First-principles data

monoclinic hafnium oxide [P2_1/c], Ba_Hf defect, charge -1, spin 1/2, about C1 symmetry, nucleus: O with 3 Hf at 2.05 to 2.12 Å, 2.66 Å from the atom with the most spin
functional: PBEsol on HSE06 geometries
remark: this charge is never the stable one
isotropic ¹⁷O HFCC: -5.00 MHz
anisotropic ¹⁷O hyperfine coupling constant b (A∥ = a + 2b): -5.72 MHz
¹⁷O quadrupole coupling constant: -0.48 MHz
∫(ρ↑ − ρ↓) dV over the atom's Voronoi cell: 0.035 electrons